First-principles data

| crystal | symmetry | system | method | computed E$_{g}$^dir [eV] |
|---|---|---|---|---|
| Ca2SSe | R-3m | -0.75% biaxial strain in the (0001) plane | HSE06 | 3.947 |
| CsCaN$_{3}$O$_{6}$ | R3, no. 146 | - | r²SCAN | 3.179 |
| Sr$_{3}$Sc$_{2}$Au$_{2}$O$_{5}$Se$_{2}$ | I4/mmm, no. 139 | - | vdW-DF-C09 | 0.520 |
| PtSiS$_{3}$ | C2/m, no. 12 | - | rev-vdW-DF2 | 1.683 |